{"formula": "K2SnBi2", "sg": "Ibam", "xc": "GGA-PBE", "density [g/cm³]": 4.63, "energy above the convex hull of competing phases [meV/atom]": 43, "E_coh [eV per atom]": 2.27}